Calculated properties

Crystal; Symmetry; System; Method; Remark; Conduction-band effective mass [m0]
InGa3Se4; P2/m; -; PBEsol+D3(BJ); -; 0.11
AsPSe3; C2/m; -; r²SCAN+D3(BJ); -; 0.17
Sr2SbBr; I41/amd; -; DFT (PBEsol); doubtful; 0.37
Sr₃PbZr₄Se₁₂; #6; -; r2SCAN meta-GGA; -; 0.60
Ti₃Fe₅RuSiGe₂; #8; -; r2SCAN meta-GGA; doubtful; 2.30
MgVI₄; #10; free-standing 2D crystal, 1-layer slab; rVV10; -; 0.99
ZrSnSe₄; #11; free-standing 2D crystal, 1-layer slab; DFT-LDA; -; 0.54
ZrSSe; Pmn21; -; rVV10; -; 1.05